| Crystal | Symmetry | System | Functional | Remark | Result |
|---|---|---|---|---|---|
| sinoite (Si₂N₂O) | - | Mn_Si, charge 0, spin 3/2, about C1 symmetry, nucleus: Si with 1 O at 1.62 Å and 3 N at 1.72 to 1.73 Å, 3.13 Å from the atom with the most spin | DD-PBE0 on HSE06 geometries | - | Voronoi spin population of the atom 0.010 electrons |
| the aqueous cleavage of the Si-N bond of Si(OPO(OH)2)(OH)2-NHSiH3 (a cluster model of nitride in phosphoric acid) by HF with H3O⁺ | - | 3 further explicit waters, etchant at 1 mol/L, its parts already together, associative path | r2SCAN-D4/SMD//B3LYP-D4 | this method missed its lab check | ΔG(separated reactants → reactant complex) at 25 °C -9.5 kJ mol⁻¹ |
| polar o-Hf₀.₅Zr₀.₅O₂ with 3.12% of the cations replaced by Sr and 1.56% of the O sites left vacant as compensation | - | (111) thin film, in-plane biaxial strain 0%, one Zr₁₆Hf₁₅SrO₆₃ quasirandom supercell, homogeneous ferroelectric switching with the path passing through the tetragonal polymorph | LDA | not checked against measurements | polarization switching barrier 51.7 meV per formula unit; energy difference between the reversed and initial states at fixed dopant positions 27.9 meV per formula unit; P_s = ΔP/2 along the c axis 51.2 μC/cm2 |
| NiSi | Pnma, #62 | pair of carbon atoms substituting for nickel in off-center positions, MnP structure type, 96-site cell, pair separation 1.56 Å (site separation 2.65 Å), no common host neighbour, one C with 3 Si neighbours, the other C with 3 Si and 1 Ni neighbours | RPBE on rescaled r2SCAN geometries | not checked against measurements; may include binding to the vacancy beside C; the interaction reaches far, so further shells and periodic images may matter | binding energy of the complex (positive if association is favoured) 1.236 eV |
| bare AlN(10-10) | - | surface N atom (bonded to 3 Al, and to Hf of the adsorbate; 0.1 Å above the adsorbate-free surface's top heavy atom) beside intact adsorbed Hf(NMe2)4, coverage 0.59 per nm² | r2SCAN ΔSCF on r2SCAN+rVV10 geometries | its lab check passed, but had no case like this; partly dissociated, with a bond stretched by over 18% | N 1s core ionization energy (relative to the vacuum level of the surface with no adsorbate, calibrated using one experimental peak) 401.44 eV; N 1s CLS relative to the substrate component 0.33 eV; initial-state contribution to the substrate-referenced nitrogen 1s binding-energy shift 0.55 eV; final-state contribution to the N 1s core-level shift relative to the substrate peak -0.22 eV |
| InGaZnO₄ in the amorphous state | - | reaction Zn-O + H2 → Zn-H + H-O of one molecule with one Zn-O bond, at one 1.99 Å bond picked for a low product, with the attacked Zn bonded to 4 O, and the leaving O to 1 Ga, 1 Zn and 1 In at angles of 100° and 116° to the bond | transition-state theory on r2SCAN+rVV10 | not checked against measurements; a learned potential made the glass; other bonds change too; may be several orders of magnitude too high; the search is unsure in glasses with a metal; reducing the cations instead may be far more favourable; includes a lasting rearrangement of the glass; no tunnelling or back reaction | log10 per-bond rate (s⁻¹, equilibrated with 1 bar of gas, 25 °C) -15.6 |
| NF₃ adsorbate on F-modified α-cristobalite SiO₂(101) (F: 4.9 nm⁻²) | - | adsorbed as the whole molecule, 0.61 per square nanometre | RPBE-D3//r2SCAN+rVV10 | not checked against measurements | ΔE_ads (negative means binding) -0.09 eV |
| beta-Ga₂O₃ | C2/m, #12 | Hᵢ–Fe_Ga center, 6-fold O-coordinated Ga site, mean distance 2.00 Å, total magnetic moment 5 μB for q = +1 and 4 μB for q = 0, metastable configuration for q = +1 | HISS | - | mass-weighted lattice relaxation ΔQ between the +1 and 0 charge states 1.88 amu^½ Å; largest atomic displacement between the +1 and 0 charge states 0.45 Å |
| Ir(111) with no preadsorbed species | - | band of the antisymmetric C-H stretch of CH3 bonded to N (the highest in wavenumber of 3 such; one mode per cell) at the reacting site after the step Hf(NMe2)4 → Hf(NMe2)3* + NMe2*, 1.0 nm² supercell | rev-vdW-DF2 | such values missed their lab check in r2SCAN+rVV10; the product may have lower forms | wave number (harmonic) 3040 cm^-1 |
| ZrO₂:Ce (Pca2₁, Ce on 6.25% of cation sites) | - | (001) film, +3% biaxial strain, Zr₃₀Ce₂O₆₄ SQS cell, homogeneous polarization switching via Pbcm with O crossing the cation planes | r2SCAN+rVV10 | - | volume per cation site at the transition state 34.44 Å3; calculated band gap (at the transition state) 1.79 eV |
| aqueous-phase silicon–oxygen bond scission by H₃PO₄ in silicon oxynitride modeled as the Si(OSiH₃)₂(NH₂)-OSiH₃ cluster | - | 3 additional explicit H₂O, etchant at 1 mol L⁻¹, associative reaction path | r2SCAN-D4/SMD//B3LYP-D4 | this method missed its lab check | free energy of the adduct intermediate relative to the isolated reactants at 25 °C -25.7 kJ mol⁻¹ |
| reaction RuO(cymene)* → Ru(cymene)* + O* on Ru(10-15) precovered with 8.9 O per nm² | - | 1.69 nm² cell, cymene: p-cymene | RPBE//rev-vdW-DF2 | the layer rearranges into a lower form than its reference; the layer has a lower arrangement that the search missed; the search may have missed a lower arrangement of the layer; the top lies below the separated reactants or products | reverse activation energy relative to the separately adsorbed products 0.64 eV |
| amorphous 1:3:6 indium-gallium-zinc oxide | - | O atom (bonded to 2 Ga and 1 Zn; 2.81 Å from the defect) at an O vacancy (charge +2; the missing O was bonded to 2 Ga and 2 Zn; nearest metals Zn at 2.1 Å, Ga at 2.5 Å, Zn at 2.5 Å, Ga at 3.3 Å and Ga at 3.3 Å) | LAK on r2SCAN geometries | such values missed their lab check; a learned potential made the glass; includes a lasting rearrangement of the glass | nuclear quadrupole coupling constant C_Q of ¹⁷O 4.26 MHz |
| a single Ag adatom on bare TaC(100) | - | - | rev-vdW-DF2 | the same calculation in r2SCAN+rVV10 missed its lab check on metal adatoms | adsorption energy referenced to the isolated gas-phase atom (negative if bound) -1.719 eV |
| NbN | P6̄m2, #187 | vacancy-assisted antimony migration, occupying the N lattice site, associated with a missing N atom | PBEsol on r2SCAN geometries | the same calculation in r2SCAN missed its lab check; a structure wasn't relaxed in its final electronic state | diffusion activation energy at constant vacancy concentration 3.51 eV |
| LaCl₃ surface with (101̄0) orientation | - | reaction La(OH)3* → La vacancy + La(OH)3(g) at a top La atom (originally bonded to 8 Cl), surface unit cell of 1.96 nm² | RPBE//r2SCAN+rVV10 | not checked against measurements | energy change on desorption of the etch product 3.27 eV |